Calculated properties

ZnInAsSe in R3m, rhombohedral, (11-20) slab, t_film = 8.3 Å by DFT (LDA) → conduction band minimum below the vacuum level 4.12 eV
Sr2SiS4 in Ama2, orthorhombic, neutral Li(i), 28-atom simulation cell, with respect to the elemental phases by r2SCAN+D3(BJ)-ATM → defect formation enthalpy ΔHf 0.39 eV
MoPd5 in Cmmm, orthorhombic, neutral v(Pd) (site 2 of 3), calculated in a cell of 36 atoms by r2SCAN-L → DOS near EF (about ±0.4 eV) 0.945 states/eV per atom
Mg14ZrAl in Amm2, Cd substituting for Mg (site 7 of 7), 7.14% Cd by DFT (LDA) → DOS near EF (about ±0.4 eV) 0.470 states/eV per atom
CaRhP in I4_1md, tetragonal, (110) slab, t_film = 10.2 Å by DFT-HSE06 → work function Φ 3.76 eV
Nb3Mo5CN7 in Pm, monoclinic, neutral v(Mo) (site 1 of 5), calculated in a cell of 32 atoms by DFT-r2SCAN → average outward displacement of the defect's nearest neighbors 0.078 Å, maximum host-atom displacement 0.232 Å
Y7Co2Te2 in Imm2, orthorhombic by DFT-r2SCAN → lattice constant a 3.865 Å, length of lattice vector b 15.66 Å, cell length c 9.573 Å, crystal density 5.707 g cm⁻³, mean NN distance 2.902 Å, average nearest-neighbor distance around Co (CN = 7) 2.858 Å
Ti7Rh in Immm, orthorhombic, (100) slab, t_film = 4.6 Å by HISS → work function Φ 3.41 eV